1. Mg6SbPN2 (Fm-3m, cubic): r²SCAN net magnetic moment 0.00 μB per atom
2. Sr6PdPt (P312, trigonal): GGA-PBE net magnetic moment 0.00 μB per atom
3. chlorine nitrate (NO3Cl) (P2_1, monoclinic): vdW-DF3-opt2 volume 16.0 Å³ per atom
4. K2SnSe3 (Pnma): r2SCAN+rVV10 formation energy -1.03 eV per atom
5. BiTi2NCl2 (P-3m1, trigonal): PET-MAD, harmonic, on a structure that the potential relaxed and DFT didn't lowest optical phonon at Γ (negative if imaginary) by a learned potential 13 cm⁻¹, highest phonon at Γ without the LO shift by a learned potential 520 cm⁻¹, lowest phonon among the waves that double the cell (negative if imaginary) by a learned potential -54 cm⁻¹, most imaginary phonon (negative, or 0 if there is none) by a learned potential -54 cm⁻¹, top of the phonon spectrum by a learned potential 526 cm⁻¹
6. dolomite-type BaSn(BO3)2: r2SCAN+rVV10 net magnetic moment 0.00 μB per atom
7. YTeCl (P4/nmm, tetragonal), gap: HSE06, wavelength: 589, thickness: 500: r2SCAN with independent particles and HSE06's gap spread of the onset of absorption between polarisations 0.45 eV, absorption coefficient at 589 nm 2.87 per μm, limiting solar efficiency of a film 500 nm thick 24.5 %, electronic permittivity by independent particles 8.09
8. KLiO (P6_3/mmc, hexagonal): r2SCAN+rVV10 computed band gap 3.32 eV
9. NaPd2In (I4/mmm): LDA density 9.06 g/cm³, states at Fermi level 0.23 per eV per atom
10. Na2AuBi (P6_3/mmc, hexagonal): r2SCAN+rVV10 formation energy -0.34 eV per atom
11. thorium germanate (ThGeO4) (Cmcm, orthorhombic): r²SCAN formation energy -2.88 eV per atom
12. Ra2Au3Ge5 (Ibam, orthorhombic): PBEsol, at 300 K with vibrations volume at 300 K with vibrations by PBEsol 23.26 Å³ per atom
13. Li2CuVS4 (P-42m): r²SCAN density 2.26 g/cm³, energy above competing phases -2 meV/atom, cohesive energy 4.03 eV/atom
14. Zr2BeB3 (Pmm2, orthorhombic): isotropic Eliashberg theory in PBEsol superconducting temperature by isotropic Eliashberg theory 0.0 K
15. Li3SiO3F (Cmc2_1, orthorhombic): r²SCAN formation energy -2.83 eV per atom
16. NH3F (R-3m): r2SCAN+rVV10 formation energy -0.89 eV per atom